Computed values

Q: What does spin-polarised G0W0 from HSE06 give for NiO (Fm$\bar{3}$m)?
A: The E(lowest unoccupied d) − E$_{CBM}$ (G₀W₀/HSE06) is 0.54 eV.

Task: estimate the spin-polarised G0W0 from HSE06 result for V$_2$TiO$_4$ (Cmmm) (start: HSE06).
Answer: E(lowest unoccupied d) − E$_{CBM}$ (G₀W₀/HSE06) 0.00 eV